First-principles data

monoclinic AgCuC4N6 [C2/m, no. 12], periodic 1/1 multilayer by EV93 (remark: doubtful) → m_h* (harmonic average over directions) 6.326 m₀
Mg2SiGeO6 [C2/m], 1 + 1 superlattice by rigid-ion Morse (force field) → modulus of rigidity (Hill average) 72.03 GPa, VRH Young's modulus 193.3 GPa, maximum phonon frequency at Γ (simulation cell) 877.2 cm⁻¹, Hill-averaged Poisson ratio 0.342, aggregate compressional wave velocity V_P 8.155 km/s, shear sound speed (polycrystalline) 4.000 km/s
orthorhombic PtYSi2 [Cmcm, no. 63] by r²SCAN → lattice parameter a 4.115 Å, unit-cell parameter b 16.91 Å, cell parameter along the c axis 4.150 Å, ρ 7.822 g/cm3, mean nearest-neighbor separation 2.566 Å, average distance from Si to its 3 nearest neighbors 2.402 Å
trigonal BiYO3 [P3m1, no. 156], periodic 1/1 multilayer by BLYP → bulk elastic modulus 119 GPa
monoclinic LaBr2I [P21/m, no. 11] by SCAN+rVV10 → m_h* (harmonic average over directions) 1.003 m₀
trigonal MnCuNaTeSe [P3m1, no. 156], periodic 3/3 multilayer by vdW-DF-C09 → total magnetic moment per atom 1.00 Bohr magnetons per atom
tetragonal SnCu3 [I4/mmm, no. 139] by RPA@r²SCAN → formation enthalpy -0.02 eV atom⁻¹; vs measured: SnCu3 (ε): formation enthalpy -33 kJ/mol (298 K)
cubic GaCo2Ge [Fm-3m, no. 225] by PET-OMat-S (machine-learned potential) → formation enthalpy -0.16 eV atom⁻¹
boron monoselenide, nanosheet by r²SCAN+D3(BJ) → conduction band minimum below the vacuum level 2.87 eV
trigonal Ti3Zr3CN2 [P-31m, no. 162], periodic 2/2 multilayer by MACE-MPA-0 (machine-learned potential) → elastic modulus C44 31.04 GPa, Hill-averaged Poisson ratio 0.326, aggregate compressional wave velocity V_P 6.227 km/s, shear sound speed (polycrystalline) 3.168 km/s, θ_D from elastic constants 431.9 K
orthorhombic CuPdPtCo2Si [Pmm2, no. 25], periodic 1/1 multilayer by GGA-PBEsol → total magnetic moment per atom 0.45 Bohr magnetons per atom
cubic Cd3Y [Fm-3m, no. 225] by PET-OMAD-S (machine-learned potential) → formation enthalpy -0.33 eV atom⁻¹
Ca2Mg4Se3S3 [P2/m], 1 + 1 superlattice by r²SCAN → m_h* (harmonic average over directions) 0.484 m₀
CrFe2Ru [I-4m2] by r²SCAN (remark: doubtful) → density of states within about 0.4 eV of the Fermi energy 0.888 states/eV per atom, spin polarisation near the Fermi level -37.34 %, largest single-site spin moment (m_max) 2.960 μB
B1 cadmium telluride by MS2 → density of states within about 0.4 eV of the Fermi energy 0.436 states/eV per atom
orthorhombic Rh2IrCoMo2Ta2 [Pmmm, no. 47], periodic 2/2 multilayer by v2-sregTM → theoretical band-gap energy 0.00 eV
BaSrFeRuO6 [R-3m], 2 + 2 superlattice by PBEsol+U → density of states within about 0.4 eV of the Fermi energy 0.391 states/eV per atom, spin polarisation near the Fermi level 33.11 %, largest single-site spin moment (m_max) 4.001 μB
tetragonal AlCoSi [P4/nmm, no. 129] by PET-OMat-S (machine-learned potential) → mean atomic volume 13.4 Å^3/atom
trigonal Ag2AuPt [P-3m1, no. 164], periodic 3/3 multilayer by GGA-PBEsol → density of states within about 0.4 eV of the Fermi energy 0.359 states/eV per atom
Zn2SiGeP4 [Pm], 1 + 1 superlattice by HSE → theoretical band-gap energy 0.00 eV
orthorhombic Ag6Cu4ScZr [Pmm2, no. 25], periodic 1/1 multilayer by GGA-PBEsol → mean atomic volume 15.8 Å^3/atom
MnWP2 [P63/mmc] by GGA-PBEsol → ρ 9.473 g/cm3, mean nearest-neighbor separation 2.334 Å, lattice parameter a 3.209 Å, cell parameter along the c axis 11.82 Å, average distance from Mn to its 6 nearest neighbors 2.296 Å
trigonal MnSeS [P3m1, no. 156], periodic 3/3 multilayer by mBEEF → total magnetic moment per atom 1.00 Bohr magnetons per atom
tetragonal Ta2S [P4/nmm, no. 129] by HSE06+D3(BJ) → density of states within about 0.4 eV of the Fermi energy 0.371 states/eV per atom